Simulation summary

Q: What does r2SCAN on HSE06 geometries give for the complex formed by Li at the Mg position and Sc at the Mg position in MgO (charge +1, spin 1/2, about Cs symmetry, nucleus: Sc with 6 O at 2.06 to 2.13 Å, part of the defect, 3.6 Å from the atom with the most spin) (remark: not checked against measurements; HSE06, which gave the structure, may spread the hole too far)?
A: The ⁴⁵Sc quadrupolar coupling constant CQ is 2.94 MHz.

Task: estimate the PBEsol on HSE06 geometries result for the complex formed by Sc at the Hf position and Ta at the Hf position in ordered Hf0.5Zr0.5O2 (Pc, monoclinic) (polar orthorhombic phase, Hf and Zr in alternate (001) planes, charge +1, spin 1/2, about C1 symmetry, nucleus: Sc with 7 O at 2.11 to 2.42 Å, part of the defect, 2.16 Å from the atom with the most spin) (remark: not checked against measurements).
Answer: ⁴⁵Sc quadrupolar coupling constant CQ -13.6 MHz

Q: What does HSE06 hybrid DFT give for the complex formed by Mg at the Hf position and Sc at the Hf position in monoclinic HfO2 (P2_1/c, monoclinic) (charge 0, spin 1/2, about C1 symmetry, nucleus: Sc with 7 O at 2.10 to 2.28 Å, part of the defect, 2.28 Å from the atom with the most spin) (remark: not checked against measurements)?
A: The ⁴⁵Sc quadrupolar coupling constant CQ is -18.0 MHz and the quadrupole asymmetry parameter is 0.20.